DFT results

formula	system	functional	remark	result
Si(001)-(2×1)-H surface with SB steps (unrebonded)	reaction SiH3(g) + H* → SiH4(g) (abstraction by a radical) at a surface Si atom at a step's edge, surface cell area 4.73 nm²	r2SCAN+rVV10	this method missed its lab check on barriers; a barrierless path may exist	ΔE‡ measured from the infinitely separated reactants -0.17 eV; reverse activation barrier measured from the adsorbed final state 0.56 eV
gas-phase dissociation Ta(O)Me3 → TaMe3 + O	-	B2GP-PLYP-D3(BJ)//ωB97X-D3(BJ)	not checked against measurements; a ground state's spin is unsure	bond dissociation energy (BDE) at 0 K 8.84 eV